Calculated properties

PET-OMAD-S (machine-learned potential) run on SrMgSi (Pnma) (remark: without LO-TO splitting) finished: highest optical phonon frequency at Γ = 272 cm⁻¹